With transition-state theory on rev-vdW-DF2//r2SCAN+rVV10 (no better than guessing on published processes), we obtain for the initial uptake of MoOF4 with no inhibitor on clean Mo(110) compared with amorphous HfO2 with an OH density of 6.7 nm⁻² (under 10 Pa of precursor) (remark: this method missed its lab check on sticking probabilities; first steps on ideal surfaces, not a film's selectivity; one patch of a glass that a learned potential made; this approach missed its lab check on selectivity; uptake on HfO2 may be too high; uptake on Mo(110) may be too high) a log10 of the Mo(110)/HfO2 uptake rate ratio at 250 °C of 0.0, a log10 of the Mo(110)/HfO2 uptake rate ratio at 400 °C of 0.0 and a log10 of the Mo(110)/HfO2 uptake rate ratio at 550 °C of 0.0.